DFT results

Compound & Space group & Method & Magnetic moment per atom [μ_B/atom] \\
\hline
tetragonal MgSc$_2$Y$_6$ & No. 136 & r2SCAN & 0.12 \\
tetragonal BiPd$_9$Cr$_2$ & No. 123 & r2SCAN & 0.00 \\
GdAuS2 & R-3m & r2SCAN+rVV10 & 0.00 \\
orthorhombic Ag$_2$Co$_2$La$_5$ & No. 64 & r2SCAN & 0.00 \\
EuCr2As2 & I4/mmm & r2SCAN & 0.00 \\
orthorhombic FeWB$_3$ & No. 63 & r2SCAN & 0.00 \\
C16H28Co2N2O22P4 & P-1 & r2SCAN+rVV10 & 0.00 \\
monoclinic Ba$_8$Ge$_2$Si & No. 12 & r2SCAN & 0.00 \\
Y2CrMnSi2C & Cm & r2SCAN & 0.05 \\
triclinic VCu$_2$Ra$_2$F$_{12}$ & No. 2 & r2SCAN+U & 0.06 \\
triclinic V$_2$TaHg$_2$S$_6$ & No. 2 & r2SCAN+rVV10 & 0.32 \\
tetragonal VTi$_2$Sc & No. 123 & r2SCAN & 0.03 \\
orthorhombic Pt$_4$Fe$_3$V & No. 51 & r2SCAN & 1.10 \\
F4H2Mn & Fddd, orthorhombic & r2SCAN+U & 0.00 \\
Ba2SrIr & Cmcm & r2SCAN+rVV10 & 0.05 \\
monoclinic NpCaRa$_2$O$_6$ & No. 12 & r2SCAN+U & 0.00 \\
tetragonal CoAgTlBr$_4$ & No. 82 & r2SCAN+U+rVV10 & 0.43 \\
trigonal Al$_2$CuLa$_3$O$_9$ & No. 164 & r2SCAN & 0.00 \\
cubic PdPbCs$_2$F$_6$ & No. 225 & r2SCAN & 0.00 \\
AgFe2I6Cl2 & P-3 & r2SCAN+U+rVV10 & 0.82 \\
monoclinic CrAcAsO$_6$ & No. 5 & r2SCAN+U & 0.00 \\
orthorhombic In$_5$ZnCo$_6$ & No. 65 & r2SCAN & 0.00 \\
tetragonal Re$_2$K$_3$NCl$_{10}$ & No. 139 & r2SCAN+rVV10 & 0.00 \\
monoclinic FeNiCl$_6$ & No. 12 & r2SCAN+U+rVV10 & 0.25 \\